First-principles data

| Formula | Case | Theory | Remark | Result |
|---|---|---|---|---|
| non-crystalline SiO2 with 4.1 surface OH groups per square nanometer | reaction O-H* + Ru(dmbd)(CO)3 → O-Ru(CO)3(dmbd·H)* (Ru(dmbd)(CO)3 = tricarbonyl(2,3-dimethylbutadiene)ruthenium) at a full inhibitor layer of (dimethylamino)trimethylsilane (bound by SiMe3(NMe2) + H* → SiC3H9* + C2H7N; 2.8 per nm²), 1.45 nm² cell, gas at 10 Pa | transition-state theory on optB88-vdW//r²SCAN+rVV10 | not checked against measurements; a higher saddle may lie on the way; one patch of a glass that a learned potential made; the slab has a lower form; with estimated vibrations | Arrhenius activation energy of the reaction from the adsorbed state at 250 °C 3.61 eV; log10 of the rate constant from the adsorbed state in s⁻¹ at 250 °C -23.7; base-10 logarithm of the reverse rate coefficient in s⁻¹ at 250 °C -3.9; log10 of the reaction probability at 250 °C -35.8 |
| Ru(0001), with a quarter layer of O in hcp hollows (2×2) | reaction RuCp2 → C10H9Ru* + H* (by C-H scission, on the surface's metal atoms; RuCp2 = bis(cyclopentadienyl)ruthenium), 1.01 nm² cell, gas at 10 Pa | transition-state theory on r²SCAN+rVV10 | this method missed its lab check on sticking probabilities | Arrhenius activation energy of the reaction from the adsorbed state at 250 °C 0.22 eV; lg(A/s⁻¹) for the forward reaction of the adsorbed reactant, T = 250 °C 13.0; log10 of the rate constant from the adsorbed state in s⁻¹ at 250 °C 10.9; base-10 logarithm of the reverse rate coefficient in s⁻¹ at 250 °C 10.2; log10 of the reaction probability at 250 °C 0.0 |
| a-Si3N4 slab terminated by NH2 (4.3 nm⁻²) and NH (4.3 nm⁻²) | reaction N-H* + benzaldehyde → N-(benzaldehyde·H)*, 1.16 nm² cell, gas at 10 Pa | transition-state theory on r²SCAN+rVV10 | this method missed its lab check on sticking probabilities; its edge-sharing tetrahedra may be unusually reactive; one patch of a glass that a learned potential made; the slab has a lower form | Arrhenius activation energy of the reaction from the adsorbed state at 250 °C 0.98 eV; lg(A/s⁻¹) for the forward reaction of the adsorbed reactant, T = 250 °C 9.9; log10 of the rate constant from the adsorbed state in s⁻¹ at 250 °C 0.5; base-10 logarithm of the reverse rate coefficient in s⁻¹ at 250 °C 1.0; lg(r_f / s⁻¹) per site, reverse reaction excluded, T = 250 °C -5.5 |
| hydroxylated monoclinic ZrO2(-111) facet bearing 4.5 bridging OH groups per square nanometer | reaction Hf(NO3)4 → Hf(NO3)3* + NO3*, 1.33 nm² cell, gas at 10 Pa | transition-state theory on optB88-vdW//r²SCAN+rVV10 | r2SCAN+rVV10 missed its lab check on sticking probabilities; a higher saddle may lie on the way; includes a rearrangement of the surface; the adsorbed molecule has a nearly broken bond | Arrhenius activation energy of the reaction from the adsorbed state at 250 °C 0.76 eV; log10 of the rate constant from the adsorbed state in s⁻¹ at 250 °C 6.5; lg(r_f / s⁻¹) per site, reverse reaction excluded, T = 250 °C 4.0 |
| clean W(110) surface | reaction Mo(MeCp)(CO)2(NO) → O* + C8H7MoNO2* (Mo(MeCp)(CO)2(NO) = dicarbonyl(methylcyclopentadienyl)(nitrosyl)molybdenum) at a full inhibitor layer of acetylacetone (enol) (bound by Hacac → C5H7O2* + ½ H2; 2.7 per nm²), 1.48 nm² cell, gas at 10 Pa | transition-state theory on optB88-vdW//r²SCAN+rVV10 | not checked against measurements; from a constrained structure, not a true saddle; the top may be a constrained point on the way into the layer; with estimated vibrations | Arrhenius activation energy of the reaction from the adsorbed state at 250 °C 0.92 eV; log10 of the rate constant from the adsorbed state in s⁻¹ at 250 °C 0.4; log10 of the reaction probability at 250 °C -11.8 |
| bare Mo(110) | reaction SiMe3(NHSiMe3) → SiMe3* + NHSiMe3* (SiMe3(NHSiMe3) = hexamethyldisilazane), 1.12 nm² cell, gas at 10 Pa | transition-state theory on rev-vdW-DF2//r²SCAN+rVV10 | this method missed its lab check on sticking probabilities; from a constrained structure, not a true saddle; with estimated vibrations | Arrhenius activation energy of the reaction from the adsorbed state at 250 °C 0.10 eV; log10 of the rate constant from the adsorbed state in s⁻¹ at 250 °C 12.6; base-10 logarithm of the reverse rate coefficient in s⁻¹ at 250 °C -0.6; lg(r_f / s⁻¹) per site, reverse reaction excluded, T = 250 °C 4.2 |
| Si(100)-(2×1) with two H per dimer, one on each dimer atom | reaction [C4H9O3P]H* + MoCl5 → [C4H9O3P]MoCl4* + HCl at a full inhibitor layer of butylphosphonic acid (bound by BuPO3H2 + H* → PC4H10O3* + H2; 5.1 per nm²), 1.18 nm² cell, gas at 10 Pa | transition-state theory on optB88-vdW//r²SCAN+rVV10 | not checked against measurements; from a constrained structure, not a true saddle; its electronic state is in doubt; the true top may be higher; with estimated vibrations | Arrhenius activation energy of the reaction from the adsorbed state at 400 °C 2.62 eV; log10 of the rate constant from the adsorbed state in s⁻¹ at 400 °C -6.9; log10 of the reaction probability at 400 °C -17.6 |
| clean Co(0001) surface | reaction MoCl5 → MoCl4* + Cl* at a full inhibitor layer of acetic acid (bound by AcOH → C2H3O2* + ½ H2; 6.8 per nm²), 1.47 nm² cell, gas at 10 Pa | transition-state theory on rev-vdW-DF2//r²SCAN+rVV10 | not checked against measurements; each molecule is taken to wait as the bound ion; from a constrained structure, not a true saddle; the adsorbed precursor is ionized, so this holds only at about one per cell; the inhibitors move aside, over an unknown barrier; with estimated vibrations | Arrhenius activation energy of the reaction from the adsorbed state at 400 °C 1.90 eV; log10 of the rate constant from the adsorbed state in s⁻¹ at 400 °C -2.1; lg(r_f / s⁻¹) per site, reverse reaction excluded, T = 400 °C -6.0 |
| bare Cu(111) | reaction Hf(NMe2)4 → C8H23HfN4* + H* (by C-H scission; Hf(NMe2)4 = tetrakis(dimethylamido)hafnium) at a full inhibitor layer of benzotriazole (bound by benzotriazole → C6H4N3* + ½ H2; 4.7 per nm²), less one molecule per cell,, 1.48 nm² cell, gas at 10 Pa | transition-state theory on optB88-vdW//r²SCAN+rVV10 | not checked against measurements; the inhibitors move aside, over an unknown barrier; with estimated vibrations | Arrhenius activation energy of the reaction from the adsorbed state at 250 °C 1.51 eV; log10 of the rate constant from the adsorbed state in s⁻¹ at 250 °C -4.6; base-10 logarithm of the reverse rate coefficient in s⁻¹ at 250 °C 1.6; log10 of the reaction probability at 250 °C -16.2 |
| amorphous Ta2O5 with 4.7 OH per nm² | reaction C4H9S* + H2O → BuSH + OH* at a full inhibitor layer of butanethiol (bound by BuSH + OH* → C4H9S* + H2O; 3.1 per nm²), 1.27 nm² cell, gas at 10 Pa | transition-state theory on rev-vdW-DF2//r²SCAN+rVV10 | r2SCAN+rVV10 missed its lab check on layers' densities and losses; one patch of a glass that a learned potential made; the slab has a lower form | Arrhenius activation energy of the reaction from the adsorbed state at 250 °C 0.44 eV; log10 of the rate constant from the adsorbed state in s⁻¹ at 250 °C 8.7; base-10 logarithm of the reverse rate coefficient in s⁻¹ at 250 °C 9.0; activation energy from the local Arrhenius slope for gaseous product desorption at 250 °C 0.62 eV; lg(k_des/s⁻¹) for gaseous product desorption, T = 250 °C 12.3; log10 of the reaction probability at 250 °C -1.4 |
| clean C54-TiSi2(001) surface | reaction [C6H6N]* + MoO2Cl2 → Cl* + [C6H6N]MoO2Cl* at a full inhibitor layer of aniline (bound by aniline → C6H6N* + H*; 4.5 per nm²), 1.57 nm² cell, gas at 10 Pa | transition-state theory on rev-vdW-DF2//r²SCAN+rVV10 | not checked against measurements; from a constrained structure, not a true saddle; the slab has a lower form; the top may be a constrained point on the way into the layer; with estimated vibrations | Arrhenius activation energy of the reaction from the adsorbed state at 400 °C 1.23 eV; log10 of the rate constant from the adsorbed state in s⁻¹ at 400 °C 3.0; base-10 logarithm of the reverse rate coefficient in s⁻¹ at 400 °C -3.7; log10 of the reaction probability at 400 °C -12.1 |
| non-crystalline Al2O3 with 7.2 surface OH groups per square nanometer | reaction O-H* + MoO2Cl2 → O-MoO2Cl* + HCl at a full inhibitor layer of CF3COOH (bound by CF3COOH + OH* → C2O2F3* + H2O; 3.6 per nm²), 1.11 nm² cell, gas at 10 Pa | transition-state theory on optB88-vdW//r²SCAN+rVV10 | not checked against measurements; an unconfirmed saddle; one patch of a glass that a learned potential made; the slab has a lower form; with estimated vibrations | Arrhenius activation energy of the reaction from the adsorbed state at 400 °C 1.47 eV; log10 of the rate constant from the adsorbed state in s⁻¹ at 400 °C 2.2; log10 of the reaction probability at 400 °C -9.6 |
| clean TiN(100) surface | reaction Ru(EtCp)2 → C14H17Ru* + H* (by C-H scission, on the surface's metal atoms; Ru(EtCp)2 = bis(ethylcyclopentadienyl)ruthenium) at a full inhibitor layer of butanal (bound by butanal → C4H7O* + ½ H2; 5.6 per nm²), less one molecule per cell,, 1.78 nm² cell, gas at 10 Pa | transition-state theory on optB88-vdW//r²SCAN+rVV10 | not checked against measurements; a higher saddle may lie on the way; an unconfirmed saddle; with estimated vibrations | Arrhenius activation energy of the reaction from the adsorbed state at 250 °C 2.09 eV; log10 of the rate constant from the adsorbed state in s⁻¹ at 250 °C -6.6; log10 of the reaction probability at 250 °C -18.2 |
| OH-terminated 4H-SiC(0001) (one OH per surface Si atom) | reaction OH* + aniline → NHPh* + H2O, 0.98 nm² cell, gas at 10 Pa | transition-state theory on r²SCAN+rVV10 | this method missed its lab check on sticking probabilities; a higher saddle may lie on the way; an unconfirmed saddle; on the hexagonally stacked one of this polytype's two terraces; with estimated vibrations | Arrhenius activation energy of the reaction from the adsorbed state at 250 °C 3.37 eV; lg(A/s⁻¹) for the forward reaction of the adsorbed reactant, T = 250 °C 12.7; log10 of the rate constant from the adsorbed state in s⁻¹ at 250 °C -19.8; base-10 logarithm of the reverse rate coefficient in s⁻¹ at 250 °C -6.2; log10 of the reaction probability at 250 °C -31.7 |
| non-crystalline TiO2 with 4.1 surface OH groups per square nanometer | reaction O-H* + Hf(NMe2)4 → O-Hf(NMe2)3* + HNMe2 (Hf(NMe2)4 = tetrakis(dimethylamido)hafnium) at a full inhibitor layer of bis(dimethylamino)dimethylsilane (bound by SiMe2(NMe2)2 + H* → SiC4H12N* + C2H7N; 2.0 per nm²), less one molecule per cell,, 1.46 nm² cell, gas at 10 Pa | transition-state theory on r²SCAN+rVV10 | not checked against measurements; an unconfirmed saddle; one patch of a glass that a learned potential made; with estimated vibrations | Arrhenius activation energy of the reaction from the adsorbed state at 250 °C 0.90 eV; lg(A/s⁻¹) for the forward reaction of the adsorbed reactant, T = 250 °C 13.1; log10 of the rate constant from the adsorbed state in s⁻¹ at 250 °C 4.4; base-10 logarithm of the reverse rate coefficient in s⁻¹ at 250 °C 6.4; log10 of the reaction probability at 250 °C -0.2 |
| clean Pt(111) surface | reaction Si(nPr)(OMe)3 → C6H15O3Si* + H* (by C-H scission; Si(nPr)(OMe)3 = trimethoxy(propyl)silane), 1.07 nm² cell, gas at 10 Pa | transition-state theory on r²SCAN+rVV10 | this method missed its lab check on sticking probabilities; its electronic state is in doubt; with estimated vibrations | Arrhenius activation energy of the reaction from the adsorbed state at 250 °C 0.62 eV; lg(A/s⁻¹) for the forward reaction of the adsorbed reactant, T = 250 °C 12.7; log10 of the rate constant from the adsorbed state in s⁻¹ at 250 °C 6.7; base-10 logarithm of the reverse rate coefficient in s⁻¹ at 250 °C 5.2; log10 of the reaction probability at 250 °C -0.1 |
| Cu2O(100) with 5.6 bridging OH/nm² (model of native copper oxide) | reaction RuCp2 → C10H9Ru* + H* (by C-H scission, and then H2O leaves to the gas, taking the surface's OH with it; RuCp2 = bis(cyclopentadienyl)ruthenium), 1.43 nm² cell, gas at 10 Pa | transition-state theory on r²SCAN+rVV10 | this method missed its lab check on sticking probabilities; a lower path may exist | Arrhenius activation energy of the reaction from the adsorbed state at 250 °C 1.39 eV; lg(A/s⁻¹) for the forward reaction of the adsorbed reactant, T = 250 °C 12.8; log10 of the rate constant from the adsorbed state in s⁻¹ at 250 °C -0.6; base-10 logarithm of the reverse rate coefficient in s⁻¹ at 250 °C 10.1; log10 of the reaction probability at 250 °C -9.3 |
| non-crystalline HfO2 with 6.7 surface OH groups per square nanometer | reaction [C4H10O3P]H* + Hf(NEtMe)4 → [C4H10O3P]Hf(NEtMe)3* + HNEtMe (Hf(NEtMe)4 = tetrakis(ethylmethylamido)hafnium) at a full inhibitor layer of butylphosphonic acid (bound by BuPO3H2 + OH* → PC4H10O3* + H2O; 3.3 per nm²), 1.19 nm² cell, gas at 10 Pa | transition-state theory on r²SCAN+rVV10 | not checked against measurements; from a constrained structure, not a true saddle; one patch of a glass that a learned potential made; with estimated vibrations | Arrhenius activation energy of the reaction from the adsorbed state at 250 °C 0.49 eV; lg(A/s⁻¹) for the forward reaction of the adsorbed reactant, T = 250 °C 9.4; log10 of the rate constant from the adsorbed state in s⁻¹ at 250 °C 4.6; base-10 logarithm of the reverse rate coefficient in s⁻¹ at 250 °C 1.6; log10 of the reaction probability at 250 °C -9.2 |
| bare cubic TaN(100), distorted | reaction Ru(dmpd)2 → C14H21Ru* + H* (by C-H scission, on the surface's metal atoms; Ru(dmpd)2 = bis(2,4-dimethylpentadienyl)ruthenium), 1.54 nm² cell, gas at 10 Pa | transition-state theory on r²SCAN+rVV10 | this method missed its lab check on sticking probabilities; includes a rearrangement of the surface; its electronic state is in doubt; other bonds change too; the adsorbed molecule has a nearly broken bond; the ideal slab's distortion is peculiar to this cell | Arrhenius activation energy of the reaction from the adsorbed state at 250 °C 0.20 eV; lg(A/s⁻¹) for the forward reaction of the adsorbed reactant, T = 250 °C 13.2; log10 of the rate constant from the adsorbed state in s⁻¹ at 250 °C 11.2 |
| non-crystalline InGaZnO4 with 6.9 surface OH groups per square nanometer | reaction O-H* + SiMe3(NMe2) → O-SiMe3* + HNMe2 (SiMe3(NMe2) = (dimethylamino)trimethylsilane), 1.16 nm² cell, gas at 10 Pa | transition-state theory on HSE06-D3(BJ)//r²SCAN+rVV10 | r2SCAN+rVV10 missed its lab check on sticking probabilities; one patch of a glass that a learned potential made; the slab has a lower form | Arrhenius activation energy of the reaction from the adsorbed state at 250 °C 0.75 eV; log10 of the rate constant from the adsorbed state in s⁻¹ at 250 °C 5.4; base-10 logarithm of the reverse rate coefficient in s⁻¹ at 250 °C -1.7; log10 of the reaction probability at 250 °C -4.4 |